Simulation summary

We ran HSE on Ti₂Au₂AlTl [P4̄m2] and found that its theoretical energy band gap is 0.8 eV. We ran r²SCAN+D3(BJ) on neutral hydrogen at an interstitial site (Hᵢ) in Sr₂SnI₆ [R3̄m] (36-site supercell) and found that its net magnetic moment of the simulation cell (spin only) is 1 μ_B. We ran r²SCAN+D3(BJ) on the (11-20) surface of KIrS2 [R-3m] (9.3 Å film) and found that its surface energy is 1.2 J/m^2. We ran HSE on Ra₂Sn [Fm3̄m] and found that its ΔHf is -0.5 eV/atom.